Calculated properties

rock-salt VN [Fm-3m], at 8 GPa; GW (G₀W₀@PBEsol); theoretical energy gap: 0.00 eV [experiment: VN (NaCl type, Fm-3m) at ambient pressure: band gap = 0 eV (a metal, no gap)]
silver(I) tricyanomethanide (AgC₄N₃) [Ima2], -0.8% (010) biaxial strain; HSE06+D3(BJ); theoretical energy gap: 4.63 eV
SnSiGeO₆ [P1], +0.8% (010) biaxial strain; HSE06@PBE; theoretical energy gap: 4.87 eV
C₄H₆N₄O₃S₂ [P-1]; DD-r2SCANH; theoretical energy gap: 6.13 eV
CaP₂O₄ [I4/mmm]; HSE06; theoretical energy gap: 2.01 eV
lead strontium tantalum oxide Pb₃SrTa₂O₉ [P-3m1]; r2SCAN; theoretical energy gap: 3.04 eV
palladium tantalum fluoride PdTaF₆ [C2/m]; rev-vdW-DF2; theoretical energy gap: 0.00 eV
Nb [Pm-3n]; optB88-vdW; theoretical energy gap: 0.00 eV [experiment: Nb (phase not stated): band gap = 0 eV (a metal, no gap)]
Sc₂In₂N₃F₃ [C2]; HSE06; theoretical energy gap: 2.92 eV
Co₂Pt₃Ni₂ intermetallic [I4mm], under uniaxial strain of -1.2% in the [110] direction; r2SCAN; theoretical energy gap: 0.00 eV
CoCu₇ intermetallic [Fm-3m]; HSE06 (remark: not the ground state); theoretical energy gap: 0.00 eV
ordered In₀.₅Ga₀.₅S₀.₅Se₀.₅ [R3m], -1.6% (0001) biaxial strain; evGW@r2SCAN; theoretical energy gap: 2.27 eV
Ti₂N₂S [Cmc2₁], under uniaxial strain of -1% in the [001] direction; HSE06; theoretical energy gap: 2.19 eV
Y₄Ir₃Au intermetallic [P4/mmm], at p = 1.5 GPa; rSCAN; theoretical energy gap: 0.00 eV
B8 aluminium arsenide, under uniaxial strain of -1% in the [0001] direction; HSEsol+SOC; theoretical energy gap: 0.00 eV [experiment: unstrained AlAs (F-43m): band gap = 2.16 eV (298 K)]
NpRu₂ intermetallic [Fd-3m]; PBEsol; theoretical energy gap: 0.00 eV
indium gallium antimonide In₆GaSb₇ [R3]; r2SCAN+rVV10 (remark: doubtful: the gap is so narrow that the bands may be crossed or inverted); theoretical energy gap: 0.14 eV
lead cadmium selenide Pb₃CdSe₄ [P4/mmm], +2% (100) biaxial strain; WC; theoretical energy gap: 0.00 eV
U2Fe3Ge [P63/mmc]; PBEsol+SOC; theoretical energy gap: 0.00 eV
FeSi2 [Cmce], -1% biaxial strain in the (010) plane; HSE06; theoretical energy gap: 1.69 eV [experiment: unstrained FeSi2 (β, Cmce): band gap = 0.89 eV (direct, optical absorption)]
SnGe4S2Te3 [Cm]; r2SCAN; theoretical energy gap: 0.29 eV
Fe₅Pt₄Mn intermetallic [P4/mmm]; PBEsol+SOC; theoretical energy gap: 0.00 eV
C6H5N3OS [P21], at 6 GPa; HSE06+D3(BJ); theoretical energy gap: 2.95 eV
CaGa₂Se₂Te₂ [Cccm], +3.6% (001) biaxial strain; AM05; theoretical energy gap: 0.98 eV
FeRu₃Al₁₂ intermetallic [Amm2], -1.5% (001) biaxial strain; PBEsol; theoretical energy gap: 0.00 eV
Ga₂Al₄P₅As [Cm]; PBEsol; theoretical energy gap: 1.34 eV
NiPd₅ intermetallic [C2/m]; PBEsol; theoretical energy gap: 0.00 eV
Ni₂SiS₄ [Fd-3m]; MVS; theoretical energy gap: 0.00 eV
Pb3Cd2Se2Te3 [Immm]; HSE06; theoretical energy gap: 0.68 eV
cesium rubidium mercury antimonide Cs₂Rb₂HgSb₂ [R-3m], +2% (0001) biaxial strain; PBEsol+D3; theoretical energy gap: 0.69 eV
Hf₄ZrRh intermetallic [P4/mmm], +1% strain along [001], no Poisson relaxation; PBEsol; theoretical energy gap: 0.00 eV
C16H22N2O4S [P1], at 2 GPa; HISS; theoretical energy gap: 2.36 eV